Ti2Al2WRu3 [P4mm] was studied in DFT-r2SCAN, where its incompressibility equals 215 GPa.

Within MACE-MPA-0 (machine-learned potential), Sn4GeSi3 [P3m1] is found to have an incompressibility of 54 GPa.